Calculated properties

Compound; System; Functional; Remark; Solution energy (taking up corundum and H2O and giving off monoclinic ZrO2) [eV per Al]
unsupported 6-cation-layer (111) slab cleaved from ferroelectric o-ZrO2 (Pca21); polar axis c, with 1 × (OH⁻ added on the positive face and H⁺ added on the negative face), doped with 1 Al for Zr and 1 interstitial H per 46 Å² cell, dopants in the outermost cation layer at the polarization's positive face; PBEsol on r2SCAN+rVV10 geometries; not checked against measurements; -0.261